First-principles data

- monoclinic CsKCAs2 in #12, (2,2) superlattice: AM05 (remark: doubtful) electron band mass 1.37 m0
- tetragonal Nd2MnReGe2 in #115, (1,1) superlattice: r2SCAN (remark: doubtful: the cell isn't fully relaxed) N(E) within ~0.4 eV of EF 0.925 states/eV per atom, spin polarization near the Fermi level 34.25 %, largest local magnetic moment (spin contribution) 3.507 μB
- Pt5Sn in Cmmm: PET-OMat-S (machine-learned potential) average volume per atom 16 A^3/atom
- trigonal SrCaAg2AsP in #164, (2,2) superlattice: PBEsol C44 31.95 GPa, Poisson's ratio from the Hill-averaged bulk and shear moduli 0.258, polycrystalline longitudinal sound velocity 4.425 km s⁻¹, transverse sound velocity vt of the polycrystalline aggregate 2.526 km s⁻¹, θD from the mean sound velocity 297.6 K
- orthorhombic ordered NbSe0.5S0.5 in #25, (4,4) superlattice: r2SCAN average volume per atom 17 A^3/atom
- tetragonal HfZrGe2Se8 in #82: PBEsol E_form -0.7 eV atom⁻¹
- Mg2CoCd3 in R-3m: MACE-MPA-0 (machine-learned potential) average volume per atom 20 A^3/atom
- orthorhombic TiRhCu2Ni2 in #44, (1,1) superlattice: SOGGA (remark: doubtful: the average over energy may be far from the value at the Fermi level itself, and can even change the other way) N(E) within ~0.4 eV of EF 0.922 states/eV per atom